## Au2Ag3Pd3In2 (Pm), Pm order with 42% unlike pairs
PBE results
remark: doubtful: it includes the strain energy of another functional's geometry
energy relative to the Pm order with 67% unlike pairs: -35.49 meV/atom

## Sn<sub>2</sub>Ge<sub>2</sub>SeS<sub>2</sub>Te (P1, triclinic)
r²SCAN results
remark: doubtful: it includes the strain energy of another functional's geometry
energy relative to the Pm order with 67% unlike pairs: 3.586 meV/atom